First-principles data

DFT-PBEsol predicts that the band of the Si-O stretch of O bonded to Hf and Si (mixed with the Hf-O stretch of O bonded to Hf and Si; one mode per cell) at the reacting site after the step O-HfBr3* + H → O-HfBr2* + HBr (earlier: HfBr4 binds at O-H and loses Br as HBr) on α-cristobalite SiO2(101) with 4.9 single silanols per nm² (1.6 nm² cell) (remark: the product may have lower forms) has a ⟨d⟩ of the stretching bonds of 1.620 Å. DFT-PBEsol gives the band of the symmetric Si-C stretch of CH3 bonded to Ru and Si (one mode per cell) at the reacting site before the step Cl* + SiMe3* → SiMe3Cl (earlier: SiMe3Cl dissociates at its bond to Cl) on bare Ru(0001) (1.0 nm² cell) a ⟨d⟩ of the stretching bonds of 1.927 Å.